Hf2ZrO6 (P-3m1) (on the lattice of Hf2TiO6) was studied in DFT (PBE), where its m$_e$* equals 0.85 m_e.
ZrSn$_3$S$_8$ (R$\bar{3}$m, No. 166) was studied in PW91, where its cell volume per atom equals 24.7 Å³/atom.
Within DFT (PBE), a nanosheet of GeS (ε$_{biax}$ = +0.5% in plane) (remark: doubtful: it relaxed to a cell whose proportions differ from the given one's by over 8%) is found to have an energy relative to the unstrained structure of 0.262 meV/atom and a mean in-plane stress (σ$_{xx}$ + σ$_{yy}$)/2 (negative in compression) of 0.214 N/m.
Within DFT (PBE), SnGe$_2$Si$_3$N$_8$ (Pm, No. 6) (uniaxial strain ε = +2% along [010]) is found to have a cell volume per atom of 12.3 Å³/atom.
Within HSE06 hybrid DFT, Gd$_3$CeO$_4$ (Amm2, No. 38) (external pressure of 15 GPa) is found to have a maximum local spin moment of 7.009 Bohr magnetons.
Within DFT (PBE), a nanosheet of GaSe (ε$_{biax}$ = +0.8% in plane) is found to have a calculated direct gap E$_g$,dir of 1.743 eV.
Within DFT (PBEsol), TaNbN$_2$ (P$\bar{6}$, No. 174) (-1.5% biaxial strain in (0001), no Poisson relaxation) (remark: doubtful) is found to have a density of states within about 0.4 eV of the Fermi energy of 0.129 states/eV per atom.
Within DFT (PBE), Fe$_2$Co$_3$Ni$_3$ (Pmmm, No. 47) (uniaxial strain ε = -2.4% along [100]) is found to have a maximum first-shell Fe–neighbour separation r$_{max}$ of 2.535 Å and an average transverse strain of 1.022 %.
P$_2$MoO$_8$ (Pnnm, No. 58) was studied in PET-OMat-S (machine-learned potential), where its G$_{Hill}$ equals 36.68 GPa, its isotropic Young's modulus in the Voigt–Reuss–Hill (VRH) scheme equals 97.07 GPa, its Poisson's ratio ν$_H$ in the Hill approximation equals 0.323, its longitudinal sound velocity v$_l$ (polycrystalline) equals 6.729 km/s, its speed of sound (shear waves, polycrystal) equals 3.440 km/s and its Debye temperature (elastic) equals 476.9 K.
Within DFT (PBEsol), zinc-blende ZnS (F$\bar{4}$3m, No. 216) (under +1.2% shear between [001] and [110]) is found to have a calculated direct gap E$_g$,dir of 2.051 eV. Measurements on unstrained ZnS (zincblende, F-43m) find a band gap of 3.8 eV (direct).
Within DFT-LDA, Cd$_4$ZnO$_5$ (R$\bar{3}$m, No. 166) ((0001)-plane biaxial strain: +0.8%) is found to have an energy relative to the unstrained structure of 1.056 meV/atom and a ⟨σ$_∥$⟩ (tension positive) of 1.748 GPa.
Cd$_8$Se$_3$Te$_5$ (Pm, No. 6) (Pm ordering, 50% unlike pairs) was studied in r2SCAN meta-GGA, where its formation enthalpy equals -0.62 eV atom⁻¹.